DFT results

harmonic transition-state theory on RPBE//rev-vdW-DF2 run on the reaction BHOC(CH3)(CHC(CH3)(O))* → acac* + BH* on Rh(111), acac: acetylacetonate finished: log10 of the forward rate constant in s⁻¹ at 200 °C = 0.5, log10 of the forward rate constant in s⁻¹ at 300 °C = 2.8, log10 of the forward rate constant in s⁻¹ at 400 °C = 4.5, log10 of the site-normalized backward rate constant in s⁻¹ at unit coverages, 300 °C = 7.3
harmonic transition-state theory on r²SCAN+rVV10//rev-vdW-DF2 run on Ti(CH₃)(NH₂)Cl₃* dissociation to Ti(CH₃)(NH)Cl₃* + H* on the TiN(100) surface exposing both N and Ti (remark: the same calculation in rev-vdW-DF2 missed its lab check on barriers) finished: log10 of the forward rate constant in s⁻¹ at 200 °C = -0.4, log10 of the forward rate constant in s⁻¹ at 300 °C = 1.9, log10 of the forward rate constant in s⁻¹ at 400 °C = 3.5, log10 of the site-normalized backward rate constant in s⁻¹ at unit coverages, 300 °C = 6.7
harmonic transition-state theory on rev-vdW-DF2 run on Al(CH₃)₃F(ads) → Al(CH₃)₂F(ads) + CH₃(ads) on Al₃Ti(110) with Al termination (remark: this method missed its lab check on barriers) finished: log10 of the forward rate constant in s⁻¹ at 200 °C = 9.9, log10 of the forward rate constant in s⁻¹ at 300 °C = 10.3, log10 of the forward rate constant in s⁻¹ at 400 °C = 10.7, log10 of the site-normalized backward rate constant in s⁻¹ at unit coverages, 300 °C = 6.5
harmonic transition-state theory on RPBE//rev-vdW-DF2 run on Ta(CH₃O)(ads) + H(ads) → Ta(ads) + CH₃OH(ads) on Al-terminated Al₃Ta(110) (remark: only an estimate, as no saddle converged) finished: log10 of the forward rate constant in s⁻¹ at 200 °C, per site at unit coverages = -10.7, log10 of the forward rate constant in s⁻¹ at 300 °C, per site at unit coverages = -6.7, log10 of the forward rate constant in s⁻¹ at 400 °C, per site at unit coverages = -3.8, log10 of the site-normalized backward rate constant in s⁻¹ at unit coverages, 300 °C = 8.5
harmonic transition-state theory on rev-vdW-DF2 run on scission of surface-bound COOH into surface-bound CO and OH on the Co/Si termination of CoSi₂(110) (remark: this method missed its lab check on barriers; the saddle is mainly another motion than the bond's breaking) finished: log10 of the forward rate constant in s⁻¹ at 200 °C = 4.8, log10 of the forward rate constant in s⁻¹ at 300 °C = 6.4, log10 of the forward rate constant in s⁻¹ at 400 °C = 7.5, log10 of the site-normalized backward rate constant in s⁻¹ at unit coverages, 300 °C = -5.1
harmonic transition-state theory on optB88-vdW//rev-vdW-DF2 run on Ta(NH₂)F(ads) → Ta(NH₂)(ads) + F(ads) on ε-TaN(10-11) (N termination) (remark: the same calculation in rev-vdW-DF2 missed its lab check on barriers) finished: log10 of the forward rate constant in s⁻¹ at 200 °C = 2.3, log10 of the forward rate constant in s⁻¹ at 300 °C = 4.1, log10 of the forward rate constant in s⁻¹ at 400 °C = 5.3, log10 of the site-normalized backward rate constant in s⁻¹ at unit coverages, 300 °C = 7.4
harmonic transition-state theory on r²SCAN+rVV10//rev-vdW-DF2 run on reaction Pt(CH3)2(cod)* → Pt(CH2)(CH3)(cod)* + H* on Si-terminated PtSi(011) (axes b < a < c), cod: 1,5-cyclooctadiene (remark: the same calculation in rev-vdW-DF2 missed its lab check on barriers; it probably has a faster way to split) finished: log10 of the forward rate constant in s⁻¹ at 200 °C = 0.6, log10 of the forward rate constant in s⁻¹ at 300 °C = 2.8, log10 of the forward rate constant in s⁻¹ at 400 °C = 4.3, log10 of the site-normalized backward rate constant in s⁻¹ at unit coverages, 300 °C = -7.0, common logarithm of the reaction probability per molecule striking the surface from the gas at 300 °C = 0.0
harmonic transition-state theory on RPBE//rev-vdW-DF2 run on Al(CH₃)₂F(ads) → Al(CH₃)F(ads) + CH₃(ads) on Mo(111) (remark: the saddle has no imaginary mode on a rigid slab) finished: log10 of the forward rate constant in s⁻¹ at 200 °C = 6.6, log10 of the forward rate constant in s⁻¹ at 300 °C = 7.6, log10 of the forward rate constant in s⁻¹ at 400 °C = 8.3, log10 of the site-normalized backward rate constant in s⁻¹ at unit coverages, 300 °C = 8.9, common logarithm of the reaction probability per molecule striking the surface from the gas at 300 °C = 0.0
harmonic transition-state theory on RPBE//rev-vdW-DF2 run on surface reaction CH₃CH₂OH* + Cl* ⟶ CH₃CH₂O* + HCl* on the Ir(111) slab finished: log10 of the forward rate constant in s⁻¹ at 200 °C, per site at unit coverages = 2.0, log10 of the forward rate constant in s⁻¹ at 300 °C, per site at unit coverages = 4.3, log10 of the forward rate constant in s⁻¹ at 400 °C, per site at unit coverages = 5.9, log10 of the site-normalized backward rate constant in s⁻¹ at unit coverages, 300 °C = 13.1
harmonic transition-state theory on RPBE//rev-vdW-DF2 run on CH₂NH* dissociation to CH₂N* + H* at the (110) surface of tungsten finished: log10 of the forward rate constant in s⁻¹ at 200 °C = 3.7, log10 of the forward rate constant in s⁻¹ at 300 °C = 5.4, log10 of the forward rate constant in s⁻¹ at 400 °C = 6.6, log10 of the site-normalized backward rate constant in s⁻¹ at unit coverages, 300 °C = -1.1, common logarithm of the reaction probability per molecule striking the surface from the gas at 300 °C = 0.0
harmonic transition-state theory on r²SCAN+rVV10//rev-vdW-DF2 run on reaction ScCp2* + H* → Sc(Cp)* + CpH* on Al/Sc-terminated Al3Sc(111) (remark: the same calculation in rev-vdW-DF2 missed its lab check on barriers; only an estimate, as no saddle converged) finished: log10 of the forward rate constant in s⁻¹ at 200 °C, per site at unit coverages = -2.9, log10 of the forward rate constant in s⁻¹ at 300 °C, per site at unit coverages = -0.2, log10 of the forward rate constant in s⁻¹ at 400 °C, per site at unit coverages = 1.8, log10 of the site-normalized backward rate constant in s⁻¹ at unit coverages, 300 °C = 7.8
harmonic transition-state theory on RPBE//rev-vdW-DF2 run on elementary step *CH₂CHC → *CHCHC + *H over Sc/Si-terminated ScSi(010) (lattice parameters ordered c < a < b) finished: log10 of the forward rate constant in s⁻¹ at 200 °C = 3.9, log10 of the forward rate constant in s⁻¹ at 300 °C = 5.4, log10 of the forward rate constant in s⁻¹ at 400 °C = 6.4, log10 of the site-normalized backward rate constant in s⁻¹ at unit coverages, 300 °C = 3.2
harmonic transition-state theory on RPBE//rev-vdW-DF2 run on the reaction Mo((CH3)3CN)2(HN(CH3)2)(NH2)* → Mo((CH3)3CN)2(NH2)* + HN(CH3)2* on Mo/N-terminated β-Mo2N(001) (remark: the program warned about an electronic state; the barrier may be too low, as DFT didn't follow the whole path) finished: log10 of the forward rate constant in s⁻¹ at 200 °C = 7.9, log10 of the forward rate constant in s⁻¹ at 300 °C = 8.7, log10 of the forward rate constant in s⁻¹ at 400 °C = 9.2, log10 of the site-normalized backward rate constant in s⁻¹ at unit coverages, 300 °C = 1.8
harmonic transition-state theory on rev-vdW-DF2 run on Al(Me-amd)(C₂H₅)₂* dissociation into Al(Me-amd)(C₂H₅)* and C₂H₅* on Al/Ni-terminated NiAl(110), Me-amd: N,N'-dimethylacetamidinate (remark: this method missed its lab check on barriers) finished: log10 of the forward rate constant in s⁻¹ at 200 °C = 11.0, log10 of the forward rate constant in s⁻¹ at 300 °C = 11.5, log10 of the forward rate constant in s⁻¹ at 400 °C = 11.7, log10 of the site-normalized backward rate constant in s⁻¹ at unit coverages, 300 °C = 9.1, common logarithm of the reaction probability per molecule striking the surface from the gas at 300 °C = 0.0
harmonic transition-state theory on RPBE//rev-vdW-DF2 run on CH₃CH₂C_ad → CH₃CHC_ad + H_ad on IrSi (011) (Si-terminated, axes b < a < c) finished: log10 of the forward rate constant in s⁻¹ at 200 °C = 1.6, log10 of the forward rate constant in s⁻¹ at 300 °C = 3.6, log10 of the forward rate constant in s⁻¹ at 400 °C = 5.0, log10 of the site-normalized backward rate constant in s⁻¹ at unit coverages, 300 °C = 3.6
harmonic transition-state theory on rev-vdW-DF2 run on step c-[CH(SiCl₂)CHCHCHCH](ad) → c-[CH(SiCl)CHCHCHCH](ad) + Cl(ad) on the Si-terminated (011) facet of MnP-structured RhSi (b < a < c) (remark: this method missed its lab check on barriers) finished: log10 of the forward rate constant in s⁻¹ at 200 °C = 8.6, log10 of the forward rate constant in s⁻¹ at 300 °C = 9.3, log10 of the forward rate constant in s⁻¹ at 400 °C = 9.8, log10 of the site-normalized backward rate constant in s⁻¹ at unit coverages, 300 °C = 9.6
harmonic transition-state theory on r²SCAN+rVV10//rev-vdW-DF2 run on reaction Ru(CH3C(O)CC(CH3)O)* → Ru* + CH3C(O)CC(CH3)O* on Ru/Si-terminated CsCl-type RuSi(110) (remark: the same calculation in rev-vdW-DF2 missed its lab check on barriers; the saddle has no imaginary mode on a rigid slab) finished: log10 of the forward rate constant in s⁻¹ at 200 °C = 4.9, log10 of the forward rate constant in s⁻¹ at 300 °C = 6.2, log10 of the forward rate constant in s⁻¹ at 400 °C = 7.1, log10 of the site-normalized backward rate constant in s⁻¹ at unit coverages, 300 °C = 10.7
harmonic transition-state theory on r²SCAN+rVV10//rev-vdW-DF2 run on the reaction Ru(CH2CHCH2)2* → Ru(CH2CHCH2)(CH2CHCH)* + H* on Ru(0001) (remark: the same calculation in rev-vdW-DF2 missed its lab check on barriers; the barrier may be far too high, as the path may not begin at the reactant's lowest pose) finished: log10 of the forward rate constant in s⁻¹ at 200 °C = 8.2, log10 of the forward rate constant in s⁻¹ at 300 °C = 9.1, log10 of the forward rate constant in s⁻¹ at 400 °C = 9.8, log10 of the site-normalized backward rate constant in s⁻¹ at unit coverages, 300 °C = 3.2
harmonic transition-state theory on rev-vdW-DF2 run on the reaction Al(acac)Cl* → Al(acac)* + Cl* on Al/Rh-terminated RhAl(110), acac: acetylacetonate (remark: this method missed its lab check on barriers) finished: log10 of the forward rate constant in s⁻¹ at 200 °C = 9.5, log10 of the forward rate constant in s⁻¹ at 300 °C = 10.6, log10 of the forward rate constant in s⁻¹ at 400 °C = 11.3, log10 of the site-normalized backward rate constant in s⁻¹ at unit coverages, 300 °C = 10.3
harmonic transition-state theory on rev-vdW-DF2 run on the reaction CF3C(O)CC(O)CF2O* → CF3C(O)CC(O)CFO* + F* on Cu(111) (remark: this method missed its lab check on barriers) finished: log10 of the forward rate constant in s⁻¹ at 200 °C = 10.3, log10 of the forward rate constant in s⁻¹ at 300 °C = 10.7, log10 of the forward rate constant in s⁻¹ at 400 °C = 11.0, log10 of the site-normalized backward rate constant in s⁻¹ at unit coverages, 300 °C = 5.6
harmonic transition-state theory on r²SCAN+rVV10//rev-vdW-DF2 run on H loss from Si₃H₈* to give SiH₃SiHSiH₃* and H* on the Si-terminated (112) facet of tetragonal-phase MoSi₂ already carrying 12.1 O adatoms per nm², 1.24 nm² surface supercell (remark: the same calculation in rev-vdW-DF2 missed its lab check on clean surfaces' barriers; the surface itself rearranges; the layer has a lower arrangement that the search missed; may include a further rebuilding of the surface) finished: log10 of the forward rate constant in s⁻¹ at 200 °C = 0.6, log10 of the forward rate constant in s⁻¹ at 300 °C = 2.7, log10 of the forward rate constant in s⁻¹ at 400 °C = 4.2, log10 of the site-normalized backward rate constant in s⁻¹ at unit coverages, 300 °C = -0.9
harmonic transition-state theory on rev-vdW-DF2 run on reaction AlCl* + H* → Al* + HCl* on Al-terminated θ-CuAl2(001) (remark: this method missed its lab check on barriers; only an estimate, as no saddle converged) finished: log10 of the forward rate constant in s⁻¹ at 200 °C, per site at unit coverages = 0.7, log10 of the forward rate constant in s⁻¹ at 300 °C, per site at unit coverages = 3.1, log10 of the forward rate constant in s⁻¹ at 400 °C, per site at unit coverages = 4.8, log10 of the site-normalized backward rate constant in s⁻¹ at unit coverages, 300 °C = 13.1
harmonic transition-state theory on RPBE//rev-vdW-DF2 run on the reaction BC* → B* + C* on Si-terminated NbSi2(10-12) (remark: the saddle has no imaginary mode on a rigid slab; the surface itself rearranges; the barrier may be too low, as DFT didn't follow the whole path) finished: log10 of the forward rate constant in s⁻¹ at 200 °C = -1.4, log10 of the forward rate constant in s⁻¹ at 300 °C = 1.1, log10 of the forward rate constant in s⁻¹ at 400 °C = 2.9, log10 of the site-normalized backward rate constant in s⁻¹ at unit coverages, 300 °C = 5.1
harmonic transition-state theory on optB88-vdW//rev-vdW-DF2 run on dissociation of adsorbed SiH₂N(CH₃)₂ into adsorbed SiHN(CH₃)₂ and H on Ni/Si-terminated NiSi(010) (b < a < c setting) (remark: the same calculation in rev-vdW-DF2 missed its lab check on barriers) finished: log10 of the forward rate constant in s⁻¹ at 200 °C = 11.9, log10 of the forward rate constant in s⁻¹ at 300 °C = 12.2, log10 of the forward rate constant in s⁻¹ at 400 °C = 12.4, log10 of the site-normalized backward rate constant in s⁻¹ at unit coverages, 300 °C = 8.0